{"formula": "free-standing (110) slab of nonpolar orthorhombic (Pbcn) Hf₀.₅Zr₀.₅O₂ with 4 cation layers", "case": "indexed on a 5.0 × 5.7 × 5.2 Å cell, Hf and Zr in alternate planes, with 3 H2O taken up on each face per 39 Å² cell", "xc": "one-shot HSE06 on r2SCAN+rVV10 orbitals and geometries", "remark": "not checked against measurements; it may have no barrier to the lower form; only metastable", "energy with respect to the bulk monoclinic (P21/c) phase and isolated H₂O at 0 K [meV per cation]": 18.9}